Computed values

* Li7O2I3 in I4/mmm, on the lattice of Li7O2Br3: r2SCAN calculated band gap 4.94 eV